{"compound": "an O vacancy near the interface of amorphous La2O3 on amorphous HfO2", "system": "3.2 Å into the amorphous HfO2 from interface 2, at a site bonded to 3 Hf", "method": "DFT-HSE06", "remark": "one site in one model; this method missed its lab check", "isotropic HFCC (177Hf) of the atom with the largest spin population, charge state -1 [MHz]": 1.9}
{"compound": "interstitial H near the interface of orthorhombic HfO2(100) on amorphous Al2O3", "system": "0.2 Å into the amorphous Al2O3 from interface 1, bonded to 1 O at charge +1, bonded to 2 Al at charge -1", "method": "DFT-HSE06", "remark": "one site in one model; the H stays a proton, with its electrons on the stack's own atoms; this method missed its lab check", "isotropic HFCC (177Hf) of the atom with the largest spin population, charge state 0 [MHz]": 38.1}